thallium strontium chloride Tl4SrCl6 in R-3c, No. 167 by r2SCAN+rVV10 → avg. Bader vol. (Tl) 32.0 Å3, avg. Bader vol. (Sr) 17.5 Å3, avg. Bader vol. (Cl) 31.8 Å3
ScPtGaAl in Cmc21 by r²SCAN → avg. Bader vol. (Sc) 11.5 Å3, avg. Bader vol. (Pt) 29.5 Å3, avg. Bader vol. (Ga) 18.2 Å3, avg. Bader vol. (Al) 8.9 Å3
Ba2AgSn intermetallic in P2_1/m, No. 11 by r²SCAN → avg. Bader vol. (Ba) 33.9 Å3, avg. Bader vol. (Ag) 38.5 Å3, avg. Bader vol. (Sn) 48.8 Å3
Y4C2TeS in P-6m2, No. 187 by r²SCAN → avg. Bader vol. (Y) 14.8 Å3, avg. Bader vol. (C) 21.8 Å3, avg. Bader vol. (Te) 35.5 Å3, avg. Bader vol. (S) 27.9 Å3